DFT results

Compound; Symmetry; measured; Method; Result
KW2SbO8; P1; -; r2SCAN+rVV10; "theoretical density 6.23 g/cm3; atomisation energy per atom 5.77 eV/atom"
1T-titanium ditelluride; P-3m1; density = 6.26 g/cm³ (CdI2 type, X-ray diffraction); r2SCAN+D4; "theoretical density 6.06 g/cm3; formation energy ΔEcp relative to the most competing phases -35 meV per atom; DOS at the Fermi level 0.41 per eV per atom"
Li2Mg2InGa3Al2Te8; P21; -; r2SCAN+rVV10; "theoretical density 4.41 g/cm3; atomisation energy per atom 3.22 eV/atom"
iron trigallide (FeGa3); P42/mnm; -; DFT-r2SCAN; "theoretical density 7.08 g/cm3; atomisation energy per atom 3.40 eV/atom"
ordered Cd0.5Zn0.5As2; Cc; -; DFT-r2SCAN; "theoretical density 5.22 g/cm3; formation energy ΔEcp relative to the most competing phases 14 meV per atom; atomisation energy per atom 2.51 eV/atom"
mercury(II) bromide (HgBr2); I4/mmm; HgBr2 (Cmc21): density = 6.05 g/cm³ (298 K), cohesive energy = 109.1 kcal/mol (298 K); DFT-r2SCAN; "theoretical density 4.58 g/cm3; formation energy ΔEcp relative to the most competing phases 124 meV per atom; atomisation energy per atom 1.49 eV/atom"
thallium monotelluride (TlTe); Fm-3m; TlTe (tetragonal, I4/mcm): density = 8.42 g/cm³; DFT-r2SCAN; "theoretical density 8.46 g/cm3; formation energy ΔEcp relative to the most competing phases 62 meV per atom; atomisation energy per atom 2.40 eV/atom; DOS at the Fermi level 0.53 per eV per atom"
Si3C2; R3m; -; r2SCAN+rVV10; "theoretical density 3.09 g/cm3; formation energy ΔEcp relative to the most competing phases 227 meV per atom; atomisation energy per atom 6.01 eV/atom; DOS at the Fermi level 0.13 per eV per atom"